Relaxed structures from a DFT study of Ca on Ga's site next to Fe on Ga's site in GaN (P63mc)

They can include metastable forms and reference structures, such as a clean host or a free molecule. Learned potentials proposed many of the starting structures, and made any amorphous part.

A periodic cell (CaFeGa148N150, net moment 4 μB), relaxed in HSEsol:
300
Lattice="15.8109 0 0 -7.9054 13.6926 0 0 0 15.4283" pbc="T T T"
Ga 0.001 1.82 0.001
Ga 3.157 1.823 0.002
Ga 6.312 1.84 0.005
Ga 12.655 1.832 0.004
Ga -1.596 4.528 0.008
Ga 4.749 4.547 0.005
Ga 1.583 4.555 0.003
Ga 11.062 4.559 0
Ga -3.185 7.29 0.002
Ga 9.478 7.301 0
Ga -4.783 10.048 0.008
Ga 7.913 10.045 0.004
Ga -6.329 12.784 0.001
Ga -3.169 12.787 0.003
N 0 1.825 1.94
N 3.16 1.825 1.94
N 6.319 1.828 1.944
N 9.485 1.826 1.937
N 12.651 1.828 1.943
N -1.583 4.56 1.945
N 1.579 4.565 1.94
N 4.742 4.56 1.944
N 7.904 4.564 1.939
N 11.067 4.564 1.94
N -3.166 7.301 1.939
N -0.007 7.308 1.92
N 3.166 7.3 1.94
N 6.324 7.302 1.937
N 9.485 7.303 1.94
N -4.748 10.043 1.945
N -1.581 10.033 1.92
N 4.747 10.04 1.939
N 7.909 10.043 1.943
N -6.325 12.781 1.94
N -3.163 12.778 1.94
N -0.002 12.785 1.94
N 3.162 12.784 1.939
N 6.324 12.78 1.939
N 1.575 10.038 2.14
Ga 1.58 0.913 2.573
Ga 4.742 0.913 2.573
Ga 7.904 0.915 2.572
Ga 11.067 0.912 2.57
Ga 14.229 0.911 2.571
Ga 0 3.649 2.574
Ga 9.484 3.65 2.569
Ga 12.645 3.649 2.577
Ga 3.161 3.651 2.573
Ga 6.324 3.652 2.575
Ga -1.586 6.387 2.572
Ga 1.584 6.396 2.566
Ga 4.744 6.388 2.572
Ga 7.903 6.39 2.569
Ga 11.063 6.387 2.573
Ga -3.168 9.126 2.572
Ga -0.002 9.128 2.616
Ga 3.164 9.129 2.599
Ga 6.323 9.129 2.57
Ga 9.483 9.127 2.577
Ga -4.746 11.869 2.574
Ga -1.575 11.867 2.566
Ga 1.583 11.869 2.599
Ga 4.738 11.864 2.567
Ga 7.903 11.868 2.571
N 1.58 0.913 4.512
N 4.741 0.913 4.511
N 7.902 0.917 4.512
N 11.069 0.918 4.511
N 14.23 0.914 4.51
N -0.001 3.651 4.513
N 3.161 3.651 4.511
N 6.325 3.652 4.512
N 9.486 3.653 4.509
N 12.648 3.653 4.514
N -1.583 6.388 4.511
N 1.577 6.392 4.509
N 4.745 6.386 4.512
N 7.906 6.389 4.509
N 11.068 6.39 4.512
N -3.165 9.129 4.511
N 3.18 9.117 4.544
N 6.329 9.128 4.511
N 9.487 9.127 4.514
N -4.745 11.867 4.513
N -1.581 11.863 4.509
N 1.58 11.889 4.544
N 4.742 11.867 4.512
N 7.906 11.868 4.51
N -0.023 9.116 4.55
Ga -0.001 1.825 5.143
Ga 3.161 1.825 5.143
Ga 6.323 1.827 5.141
Ga 9.486 1.827 5.14
Ga 12.649 1.826 5.141
Ga -1.582 4.563 5.144
Ga 1.58 4.565 5.14
Ga 4.743 4.563 5.141
Ga 7.905 4.565 5.141
Ga 11.066 4.564 5.143
Ga -3.163 7.303 5.143
Ga 6.325 7.303 5.14
Ga 9.485 7.302 5.143
Ga -4.746 10.042 5.144
Ga 1.583 10.043 5.12
Ga 4.75 10.042 5.15
Ga 7.906 10.042 5.141
Ga -6.326 12.78 5.143
Ga -3.162 12.78 5.14
Ga 3.165 12.786 5.15
Ga 6.323 12.78 5.138
Ga -0.004 7.295 5.157
Ga 3.165 7.298 5.15
Ga -1.59 10.042 5.157
Ga -0.003 12.785 5.15
N 0 1.826 7.082
N 3.161 1.825 7.082
N 6.322 1.827 7.08
N 9.486 1.829 7.078
N 12.65 1.828 7.08
N -1.581 4.566 7.084
N 1.581 4.562 7.08
N 4.743 4.562 7.08
N 7.906 4.565 7.081
N 11.067 4.566 7.082
N -3.161 7.304 7.086
N -0.001 7.298 7.096
N 3.162 7.297 7.091
N 6.326 7.302 7.078
N 9.487 7.303 7.082
N -4.742 10.041 7.084
N -1.586 10.043 7.096
N 1.58 10.041 7.077
N 4.748 10.042 7.089
N 7.908 10.042 7.08
N -6.324 12.78 7.082
N -3.164 12.781 7.08
N -0.005 12.783 7.091
N 3.165 12.784 7.089
N 6.328 12.782 7.077
Ga 1.58 0.913 7.713
Ga 4.742 0.914 7.711
Ga 7.905 0.919 7.71
Ga 11.068 0.918 7.71
Ga 14.23 0.913 7.712
Ga 0 3.65 7.712
Ga 3.163 3.651 7.711
Ga 6.325 3.652 7.711
Ga 9.486 3.652 7.713
Ga 12.648 3.651 7.712
Ga -1.583 6.388 7.718
Ga 1.583 6.384 7.713
Ga 4.748 6.387 7.71
Ga 7.905 6.39 7.713
Ga 11.066 6.39 7.714
Ga -3.165 9.128 7.718
Ga 0.004 9.131 7.707
Ga 3.161 9.13 7.706
Ga 6.328 9.127 7.71
Ga 9.485 9.129 7.712
Ga -4.745 11.869 7.712
Ga -1.586 11.872 7.713
Ga 1.581 11.866 7.706
Ga 4.748 11.87 7.709
Ga 7.905 11.868 7.712
N 7.905 0.921 9.646
N 11.067 0.92 9.646
N 6.325 3.652 9.649
N 4.75 6.386 9.646
N 6.33 9.125 9.646
N 4.749 11.87 9.642
N 1.581 0.913 9.652
N 4.742 0.914 9.651
N 14.23 0.913 9.65
N 0 3.65 9.652
N 3.162 3.651 9.651
N 9.487 3.654 9.652
N 12.649 3.653 9.651
N -1.58 6.391 9.663
N 1.58 6.384 9.653
N 7.907 6.39 9.652
N 11.069 6.391 9.654
N -3.161 9.13 9.663
N 0.003 9.13 9.659
N 3.161 9.128 9.653
N 9.488 9.128 9.651
N -4.744 11.869 9.652
N -1.587 11.87 9.653
N 1.58 11.867 9.653
N 7.906 11.868 9.65
Ga -0.001 1.824 10.284
Ga 3.161 1.826 10.283
Ga 6.323 1.829 10.282
Ga 9.487 1.828 10.284
Ga 12.649 1.826 10.282
Ga -1.581 4.559 10.284
Ga 1.582 4.558 10.286
Ga 4.745 4.563 10.282
Ga 7.905 4.565 10.284
Ga 11.067 4.564 10.284
Ga -3.165 7.302 10.288
Ga 0.007 7.301 10.267
Ga 3.168 7.294 10.269
Ga 6.326 7.303 10.284
Ga 9.485 7.303 10.284
Ga -4.748 10.045 10.284
Ga -1.58 10.049 10.267
Ga 1.588 10.046 10.284
Ga 4.751 10.046 10.268
Ga 7.905 10.042 10.282
Ga -6.327 12.78 10.284
Ga -3.167 12.784 10.286
Ga -0.005 12.79 10.269
Ga 3.17 12.785 10.268
Ga 6.325 12.781 10.285
N -0.001 1.824 12.223
N 3.159 1.824 12.222
N 6.318 1.83 12.219
N 9.487 1.826 12.222
N 12.651 1.826 12.219
N -1.581 4.558 12.221
N 1.58 4.556 12.225
N 4.743 4.558 12.219
N 7.905 4.565 12.223
N 11.068 4.564 12.223
N -3.162 7.304 12.228
N 0.01 7.285 12.233
N 3.167 7.276 12.196
N 6.324 7.303 12.222
N 9.486 7.304 12.223
N -4.749 10.045 12.221
N 4.754 10.049 12.195
N 7.906 10.044 12.219
N -1.592 10.06 12.233
N -6.327 12.78 12.223
N -3.17 12.784 12.225
N -0.021 12.798 12.196
N 3.174 12.786 12.195
N 6.324 12.78 12.223
N 1.546 10.022 12.252
Fe -0.053 9.099 12.807
Ga 3.209 9.093 12.838
Ga 1.573 11.926 12.838
Ga 1.579 0.912 12.855
Ga 4.741 0.919 12.857
Ga 7.901 0.925 12.858
Ga 11.069 0.914 12.858
Ga 14.228 0.911 12.857
Ga -0.001 3.645 12.859
Ga 3.166 3.647 12.857
Ga 12.645 3.646 12.856
Ga 6.324 3.652 12.856
Ga 9.485 3.651 12.857
Ga -1.599 6.372 12.865
Ga 1.607 6.374 12.861
Ga 4.751 6.381 12.858
Ga 7.904 6.39 12.857
Ga 11.06 6.386 12.858
Ga -3.187 9.123 12.865
Ga 6.326 9.13 12.858
Ga 9.479 9.129 12.856
Ga -4.749 11.87 12.859
Ga -1.582 11.898 12.861
Ga 4.74 11.865 12.853
Ga 7.902 11.867 12.857
N -0.329 8.939 14.58
N 3.363 9.01 14.711
N 1.579 12.101 14.711
N 1.58 0.913 14.794
N 4.738 0.915 14.796
N 14.233 0.914 14.796
N 7.88 0.958 14.792
N 11.087 0.953 14.792
N -0.001 3.647 14.798
N 3.161 3.647 14.796
N 12.64 3.647 14.793
N 6.324 3.652 14.793
N 9.483 3.655 14.794
N -1.629 6.332 14.794
N 4.769 6.346 14.792
N 1.58 6.39 14.798
N 7.907 6.386 14.794
N 11.054 6.383 14.795
N -3.237 9.116 14.794
N 6.369 9.126 14.792
N 9.478 9.124 14.793
N -4.748 11.87 14.798
N -1.582 11.867 14.798
N 4.743 11.867 14.793
N 7.907 11.87 14.796
Ca 1.513 10.002 15.345
Ga 9.486 1.828 15.422
Ga 7.903 4.563 15.427
Ga -0.053 7.209 15.416
Ga 3.206 7.278 15.424
Ga 6.326 7.302 15.422
Ga -1.689 10.043 15.416
Ga 4.777 10.026 15.419
Ga 0 12.831 15.424
Ga 3.166 12.817 15.419
Ga 6.321 12.778 15.426

A periodic cell (CaFeGa148N150, charge -1, net moment 5 μB), relaxed in HSEsol:
300
Lattice="15.8109 0 0 -7.9054 13.6926 0 0 0 15.4283" pbc="T T T"
Ga 6.33 1.823 0.003
Ga 9.483 1.826 0.001
Ga 12.636 1.824 0.003
Ga -1.586 4.575 0.003
Ga 4.742 4.57 0.002
Ga 7.903 4.565 0.001
Ga 11.065 4.565 0.001
Ga -3.164 7.306 0.001
Ga -0.002 7.303 0
Ga 3.163 7.305 0.001
Ga 6.323 7.303 0
Ga 9.485 7.304 0.001
Ga -4.739 10.037 0.003
Ga -1.582 10.041 0
Ga 1.58 10.041 -0.001
Ga 4.742 10.039 0.001
Ga 7.9 10.039 0.002
Ga 0 12.78 0
Ga 3.161 12.781 0
N -0.261 1.976 1.819
N 6.381 1.829 1.938
N 9.484 1.829 1.938
N 12.586 1.83 1.938
N 3.395 1.959 1.851
N -1.617 4.616 1.938
N 1.581 4.566 1.939
N 4.774 4.613 1.937
N 7.91 4.568 1.939
N 11.059 4.569 1.939
N -3.166 7.303 1.938
N 0 7.308 1.94
N 3.161 7.309 1.941
N 6.325 7.302 1.937
N 9.485 7.296 1.939
N -4.718 9.99 1.938
N -1.576 10.039 1.94
N 1.58 10.041 1.938
N 4.737 10.039 1.941
N 7.878 9.99 1.937
N -6.324 12.511 1.851
N -3.161 12.779 1.938
N 0.004 12.776 1.94
N 3.157 12.776 1.94
N 6.323 12.779 1.939
Ca 1.563 0.923 2.492
Ga 4.787 0.932 2.561
Ga 7.923 0.909 2.576
Ga 11.044 0.909 2.576
Ga 14.172 0.929 2.56
Ga -0.043 3.692 2.56
Ga 3.203 3.68 2.561
Ga 6.326 3.653 2.563
Ga 9.484 3.652 2.569
Ga 12.642 3.655 2.564
Ga -1.59 6.411 2.576
Ga 1.581 6.389 2.57
Ga 4.749 6.408 2.575
Ga 7.904 6.39 2.569
Ga 11.066 6.391 2.569
Ga -3.151 9.115 2.576
Ga 0.003 9.131 2.571
Ga 3.158 9.131 2.572
Ga 6.311 9.114 2.575
Ga 9.486 9.125 2.563
Ga -4.738 11.819 2.561
Ga 7.9 11.817 2.561
Ga -1.584 11.868 2.569
Ga 1.58 11.863 2.571
Ga 4.744 11.867 2.57
N 4.749 0.914 4.512
N 7.909 0.911 4.516
N 11.061 0.911 4.516
N 14.222 0.914 4.51
N -0.006 3.657 4.51
N 3.166 3.657 4.511
N 6.324 3.652 4.509
N 9.485 3.651 4.511
N 12.646 3.652 4.509
N -1.583 6.396 4.516
N 1.58 6.391 4.511
N 4.743 6.396 4.516
N 7.904 6.39 4.511
N 11.067 6.391 4.511
N -3.159 9.126 4.516
N 0.001 9.129 4.512
N 3.16 9.129 4.512
N 6.319 9.125 4.516
N 9.486 9.128 4.509
N -4.742 11.86 4.512
N -1.581 11.866 4.511
N 1.58 11.865 4.512
N 4.741 11.867 4.511
N 7.902 11.86 4.511
N 1.578 0.914 4.725
Ga 6.324 1.825 5.142
Ga 9.485 1.827 5.146
Ga 12.646 1.825 5.142
Ga -1.583 4.566 5.142
Ga 1.581 4.559 5.138
Ga 4.742 4.566 5.142
Ga 7.903 4.564 5.139
Ga 11.066 4.565 5.14
Ga -3.164 7.303 5.146
Ga 0 7.303 5.142
Ga 3.16 7.303 5.142
Ga 6.324 7.303 5.146
Ga 9.485 7.304 5.139
Ga -4.743 10.041 5.142
Ga -1.581 10.043 5.142
Ga 1.58 10.041 5.144
Ga 4.742 10.042 5.142
Ga 7.903 10.041 5.142
Ga -3.168 12.783 5.138
Ga -0.002 12.779 5.142
Ga 3.161 12.779 5.142
Ga 6.329 12.782 5.138
Ga -0.005 1.828 5.173
Ga 3.164 1.827 5.17
Ga -6.325 12.777 5.17
N -0.023 1.839 7.117
N 3.182 1.838 7.117
N 6.329 1.826 7.083
N 9.485 1.827 7.085
N 12.642 1.826 7.083
N -1.585 4.569 7.083
N 1.58 4.564 7.084
N 4.745 4.569 7.083
N 7.906 4.565 7.08
N 11.065 4.565 7.08
N -3.165 7.302 7.085
N -0.001 7.305 7.082
N 3.161 7.305 7.082
N 6.324 7.302 7.085
N 9.485 7.302 7.08
N -4.742 10.036 7.083
N -1.58 10.041 7.082
N 1.58 10.041 7.083
N 4.741 10.041 7.082
N 7.902 10.036 7.083
N -6.325 12.756 7.117
N -3.163 12.78 7.084
N 0 12.779 7.082
N 3.16 12.779 7.082
N 6.323 12.78 7.084
Ga 1.58 0.913 7.686
Ga 4.748 0.913 7.723
Ga 7.906 0.913 7.713
Ga 11.065 0.913 7.713
Ga 14.222 0.913 7.724
Ga -0.005 3.657 7.724
Ga 3.165 3.657 7.722
Ga 6.324 3.652 7.711
Ga 9.485 3.653 7.713
Ga 12.647 3.652 7.711
Ga -1.583 6.392 7.713
Ga 1.58 6.389 7.71
Ga 4.743 6.391 7.713
Ga 7.905 6.39 7.713
Ga 11.065 6.39 7.713
Ga -3.162 9.128 7.713
Ga -0.001 9.129 7.714
Ga 3.161 9.129 7.714
Ga 6.322 9.128 7.713
Ga 9.485 9.128 7.711
Ga -4.741 11.862 7.723
Ga -1.583 11.867 7.711
Ga 1.58 11.867 7.714
Ga 4.743 11.868 7.71
Ga 7.902 11.862 7.722
N 1.58 0.913 9.644
N 6.326 3.653 9.65
N 12.645 3.653 9.649
N 1.58 6.395 9.649
N 9.485 9.126 9.65
N -1.578 11.865 9.649
N 4.738 11.865 9.649
N 4.747 0.912 9.661
N 7.906 0.912 9.652
N 11.064 0.912 9.651
N 14.224 0.912 9.662
N -0.003 3.656 9.662
N 3.163 3.656 9.661
N 9.485 3.652 9.653
N -1.582 6.393 9.651
N 4.742 6.392 9.652
N 7.905 6.39 9.653
N 11.066 6.39 9.653
N -3.161 9.128 9.652
N 0 9.129 9.653
N 3.161 9.129 9.653
N 6.322 9.128 9.652
N -4.741 11.864 9.661
N 1.58 11.866 9.653
N 7.901 11.864 9.661
Ga 0.004 1.823 10.285
Ga 3.157 1.823 10.282
Ga 6.326 1.828 10.283
Ga 9.485 1.826 10.284
Ga 12.644 1.828 10.283
Ga -1.586 4.567 10.283
Ga 1.581 4.569 10.282
Ga 4.745 4.566 10.284
Ga 7.904 4.565 10.286
Ga 11.066 4.565 10.286
Ga -3.163 7.303 10.284
Ga -0.001 7.303 10.285
Ga 3.161 7.303 10.284
Ga 6.323 7.303 10.284
Ga 9.485 7.303 10.286
Ga -4.744 10.038 10.283
Ga -1.582 10.042 10.285
Ga 1.58 10.041 10.286
Ga 4.742 10.042 10.285
Ga 7.905 10.038 10.284
Ga -6.325 12.785 10.282
Ga -3.159 12.778 10.282
Ga -0.001 12.78 10.285
Ga 3.161 12.78 10.285
Ga 6.319 12.777 10.282
N 0.002 1.824 12.23
N 3.16 1.825 12.225
N 6.33 1.83 12.217
N 9.485 1.827 12.221
N 12.639 1.831 12.216
N -1.591 4.569 12.216
N 1.582 4.573 12.213
N 4.749 4.568 12.218
N 7.905 4.565 12.224
N 11.065 4.566 12.224
N -3.164 7.303 12.221
N -0.001 7.304 12.223
N 3.161 7.304 12.222
N 6.324 7.303 12.222
N 9.485 7.302 12.224
N -4.744 10.034 12.217
N -1.581 10.041 12.223
N 1.58 10.041 12.224
N 4.741 10.041 12.222
N 7.904 10.034 12.218
N -6.325 12.781 12.225
N -3.156 12.776 12.214
N 0 12.779 12.223
N 3.161 12.78 12.223
N 6.317 12.774 12.213
Ga 4.749 0.91 12.843
Ga 14.218 0.908 12.84
Ga -0.002 3.663 12.84
Ga 3.162 3.658 12.843
Ga -4.738 11.863 12.843
Ga 7.899 11.863 12.843
Ga 1.585 0.91 12.888
Ga 7.905 0.913 12.856
Ga 11.065 0.913 12.857
Ga 6.323 3.651 12.858
Ga 9.485 3.651 12.857
Ga 12.647 3.652 12.858
Ga -1.583 6.391 12.857
Ga 1.581 6.391 12.859
Ga 4.743 6.391 12.856
Ga 7.904 6.39 12.857
Ga 11.066 6.391 12.857
Ga -3.163 9.128 12.856
Ga -0.001 9.128 12.858
Ga 3.162 9.128 12.857
Ga 6.323 9.128 12.856
Ga 9.486 9.129 12.858
Ga -1.581 11.867 12.859
Ga 1.58 11.868 12.858
Ga 4.742 11.866 12.859
N 1.606 0.898 14.839
N 4.773 0.902 14.766
N 7.91 0.91 14.791
N 11.055 0.911 14.792
N 14.179 0.89 14.762
N -0.006 3.706 14.762
N 3.164 3.676 14.767
N 6.324 3.652 14.796
N 9.484 3.652 14.795
N 12.645 3.653 14.796
N -1.587 6.401 14.792
N 1.583 6.4 14.796
N 4.744 6.396 14.791
N 7.904 6.39 14.795
N 11.065 6.391 14.795
N -3.158 9.125 14.791
N 0 9.129 14.795
N 3.16 9.129 14.795
N 6.319 9.125 14.791
N 9.486 9.128 14.796
N -4.719 11.846 14.766
N -1.576 11.864 14.796
N 1.58 11.866 14.795
N 4.735 11.859 14.796
N 7.885 11.852 14.767
Ga 3.213 1.849 15.409
Fe -0.049 1.853 15.387
Ga 1.583 4.567 15.424
Ga -6.319 12.724 15.409
Ga -3.164 12.78 15.423
Ga 6.323 12.777 15.424
